Calculated properties

crystal	symmetry	theory	mean electron mass [m_e]
HfZrGeTiO8	I-4	PBEsol	2.21